First-principles data

Hg6S5Se (space group #160) | Stillinger-Weber (force field) | bulk modulus 65 GPa
MgSnPAs (space group Cc) | PET-OMat-S (machine-learned potential) | bulk modulus 50 GPa
HfSnPtSe6 (space group #8) | MACE-MPA-0+D3(BJ) (machine-learned potential) | bulk modulus 39 GPa
BaSeBr (space group #71) | DFT-PBEsol | bulk modulus 24 GPa
ZrNb3Pd4Ga4 (space group #8) | PET-OMat-S (machine-learned potential) | bulk modulus 149 GPa
Mg3HfTi2Ir3Al3 (space group #44) | PET-OMAD-S+D3(BJ) (machine-learned potential) | bulk modulus 157 GPa
GaAl2As2Sb (space group #119) | DFT-PBEsol | bulk modulus 64 GPa
PdPt3Al8 (space group #221) | PET-OMAD-S (machine-learned potential) | bulk modulus 130 GPa
BeZnTe2 (space group #122) | DFT-PBEsol | bulk modulus 55 GPa
K6Ag2IBr3 (space group #5) | DFT-PBEsol | bulk modulus 12 GPa
RuW2AlN4 (space group #156) | DFT-PBEsol | bulk modulus 266 GPa
CaZrRhAl (space group #216) | DFT-PBEsol | bulk modulus 111 GPa
TiV2SiC4 (space group #156) | PET-OMAD-S (machine-learned potential) | bulk modulus 194 GPa
CaZn2In (space group #225) | DFT-PBEsol | bulk modulus 52 GPa
LaAu4Ag2 (space group #139) | PET-MAD-S 1.6 (machine-learned potential) | bulk modulus 94 GPa
In4Sb3P (space group Cm) | PET-MAD-S 1.6 (machine-learned potential) | bulk modulus 47 GPa
LaScInN3 (space group #10) | DFT-PBEsol | bulk modulus 155 GPa
In5AlSb6 (space group #25) | DFT-PBEsol | bulk modulus 44 GPa
In3GaSb4Se4 (space group #8) | PET-OMAD-S+D3(BJ) (machine-learned potential) | bulk modulus 26 GPa
TaS2H (space group #160) | PET-OMAD-S+D3(BJ) (machine-learned potential) | bulk modulus 69 GPa
Ge2SnTe3S (space group #8) | DFT (r2SCAN) | bulk modulus 24 GPa
Ti6Mn3TlSn2 (space group Cmmm) | PET-OMat-S (machine-learned potential) | bulk modulus 100 GPa
scandium niobate (space group #14) | SevenNet-0+D3(BJ) (machine-learned potential) | bulk modulus 195 GPa
ordered Mg0.2Cd0.8Se (space group #119) | DFT-PBEsol | bulk modulus 51 GPa